W2RuNi (Pmm2), -1% [001] uniaxial strain
functional: HSE06
average electron speed at the Fermi level: 4.398 10⁵ m/s
strain energy: 1.585 meV atom⁻¹
tension-positive uniaxial stress: -3.610 GPa

SrAlLaIn (P4mm)
functional: optB88-vdW
remark: doubtful
average electron speed at the Fermi level: 3.853 10⁵ m/s